DFT results

DFT-r2SCAN predicts that tantalum on the thorium site in As4Sc3Th (space group Pm-3m) (on 1 of 4 sublattice sites) has a near-Fermi-level density of states (DOS, window half-width ≈ 0.4 eV) of 0.270 states/eV per atom.

DFT-PBE predicts that aluminum on the arsenic site (next to 3 Nb and 2 Ta) in As8MoNb2Ta (space group Cm) (12.5% Al doping) has a near-Fermi-level density of states (DOS, window half-width ≈ 0.4 eV) of 0.375 states/eV per atom.

optB88-vdW predicts that Cd substituting for Mg in CaMg4Y (space group F-43m) (1 in 16) has a near-Fermi-level density of states (DOS, window half-width ≈ 0.4 eV) of 0.777 states/eV per atom.

SCAN predicts that neutral interstitial hydrogen in In3La (space group Pm-3m) (32 atoms per supercell) has a near-Fermi-level density of states (DOS, window half-width ≈ 0.4 eV) of 0.427 states/eV per atom.

DFT-PBE predicts that a neutral Hf vacancy in HfTaC2 (space group R-3m) (28-atom cell) has a near-Fermi-level density of states (DOS, window half-width ≈ 0.4 eV) of 0.206 states/eV per atom.

DFT-PBEsol gives scandium on the hafnium site in HfNbS4 (space group P-3m1) (on 1 of 4 sublattice sites) a near-Fermi-level density of states (DOS, window half-width ≈ 0.4 eV) of 0.399 states/eV per atom.

DFT-PBEsol predicts that a neutral S vacancy in CoNi2S4 (space group I41/amd) (28-atom cell) (remark: doubtful: the average over energy may be far from the value at the Fermi level itself, and can even change the other way) has a near-Fermi-level density of states (DOS, window half-width ≈ 0.4 eV) of 0.541 states/eV per atom.

DFT-PBEsol gives Hf substituting for Ti in TiW (space group Cmmm) (6.25% Hf) a near-Fermi-level density of states (DOS, window half-width ≈ 0.4 eV) of 1.182 states/eV per atom.

DFT-PBE predicts that Al3GeSi4Ti4 (space group C2) has a near-Fermi-level density of states (DOS, window half-width ≈ 0.4 eV) of 0.656 states/eV per atom and an energy of mixing ΔE_mix (reference states: TiSiGe and TiAlSi, both in space group Fdd2) of -13.15 meV per atom.

DFT-PBEsol predicts that gold on the cobalt site in BCCoCu (space group Amm2) (on 1 of 8 sublattice sites) has a near-Fermi-level density of states (DOS, window half-width ≈ 0.4 eV) of 0.451 states/eV per atom.

DFT-PBE gives rock-salt AlAs (space group Fm-3m) a near-Fermi-level density of states (DOS, window half-width ≈ 0.4 eV) of 0.378 states/eV per atom.

DFT-PBE gives Pb substituting for Sr in Sr2HfRuO6 (space group I4/m) (1 in 6) a near-Fermi-level density of states (DOS, window half-width ≈ 0.4 eV) of 0.287 states/eV per atom, a spin polarization around the Fermi energy of -68.77 %, a net magnetic moment of the simulation cell (spin only) of 5.999 μB and a largest atomic spin magnetic moment of 1.337 μB.

DFT-r2SCAN predicts that boron on the carbon site in zirconium carbosulfide MAX phase (space group P63/mmc) (on 1 of 8 sublattice sites) has a near-Fermi-level density of states (DOS, window half-width ≈ 0.4 eV) of 0.204 states/eV per atom.

DFT-PBE predicts that a neutral vacancy on the titanium sublattice (site 2 of 2) in N5Ti4Zr (space group C2/m) (30 atoms per supercell) has a near-Fermi-level density of states (DOS, window half-width ≈ 0.4 eV) of 0.334 states/eV per atom.

DFT-PBE gives NbSi6Ta2 (space group C222) a near-Fermi-level density of states (DOS, window half-width ≈ 0.4 eV) of 0.315 states/eV per atom.

DFT (LDA) predicts that gallium on the tin site (next to 1 Ge and 3 Sn) in GeSn3 (space group P2/m) (8.33% Ga doping) has a near-Fermi-level density of states (DOS, window half-width ≈ 0.4 eV) of 0.188 states/eV per atom.

DFT-r2SCAN predicts that SrPt3O4 (space group Pm-3n) has a near-Fermi-level density of states (DOS, window half-width ≈ 0.4 eV) of 0.199 states/eV per atom.

WC predicts that rock-salt InN (space group Fm-3m) has a near-Fermi-level density of states (DOS, window half-width ≈ 0.4 eV) of 0.049 states/eV per atom.

PBE+D3(BJ) predicts that TaNI (space group P3m1) has a near-Fermi-level density of states (DOS, window half-width ≈ 0.4 eV) of 0.493 states/eV per atom.

r2SCAN+rVV10 gives C2GeSi2Sn (space group P3m1) a near-Fermi-level density of states (DOS, window half-width ≈ 0.4 eV) of 0.090 states/eV per atom.

PBE+D3 gives In substituting for Li in LiB4Ge (space group Pmmm) (1 in 4) a near-Fermi-level density of states (DOS, window half-width ≈ 0.4 eV) of 0.247 states/eV per atom.

DFT-PBE predicts that S2Se2TaW (space group P-6m2) has a near-Fermi-level density of states (DOS, window half-width ≈ 0.4 eV) of 0.364 states/eV per atom.

DFT-r2SCAN predicts that neutral interstitial carbon in Ba3Ca (space group P63/mmc) (24 atoms per supercell) has a near-Fermi-level density of states (DOS, window half-width ≈ 0.4 eV) of 1.552 states/eV per atom.

DFT-PBE gives lead on the tin site (12-fold site) in Ca3Rh4Sn13 (space group Pm-3n) (on 1 of 26 sublattice sites) a near-Fermi-level density of states (DOS, window half-width ≈ 0.4 eV) of 0.409 states/eV per atom.

r2SCAN+D3(BJ) gives fluorine on the sulfur site in NbS2Se2W (space group P-6m2) (on 1 of 8 sublattice sites) a near-Fermi-level density of states (DOS, window half-width ≈ 0.4 eV) of 0.320 states/eV per atom.

RPBE+D3 predicts that GaIn2S4 (space group P3m1) has a near-Fermi-level density of states (DOS, window half-width ≈ 0.4 eV) of 0.357 states/eV per atom.

DFT-PBE predicts that a neutral Ta vacancy in TaW2 (space group Fmmm) (under -1.2% of biaxial strain in the (001) plane ({110} on the underlying cubic axes), 36-atom cell) has a near-Fermi-level density of states (DOS, window half-width ≈ 0.4 eV) of 0.555 states/eV per atom.

DFT-PBEsol gives chlorine on the selenium site (4-fold site) in wilkmanite (trinickel tetraselenide) (space group C2/m) (on 1 of 16 sublattice sites) a near-Fermi-level density of states (DOS, window half-width ≈ 0.4 eV) of 0.618 states/eV per atom.

DFT-PBE gives neutral interstitial carbon in C15 HfMo2 (24 atoms per supercell) a near-Fermi-level density of states (DOS, window half-width ≈ 0.4 eV) of 0.608 states/eV per atom.

DFT-PBEsol gives CuNiS2 (space group P3m1) a near-Fermi-level density of states (DOS, window half-width ≈ 0.4 eV) of 0.516 states/eV per atom.

DFT-PBEsol predicts that selenium on the nitrogen site (next to 3 Hf and 3 Ti) in HfN3Ti2 (space group P-3m1) (16.7% Se doping) has a near-Fermi-level density of states (DOS, window half-width ≈ 0.4 eV) of 0.430 states/eV per atom.

DFT-r2SCAN predicts that a neutral vacancy on the lithium sublattice (8-fold site) in GaLi2 (space group Cmcm) (36 atoms per supercell) has a near-Fermi-level density of states (DOS, window half-width ≈ 0.4 eV) of 0.251 states/eV per atom.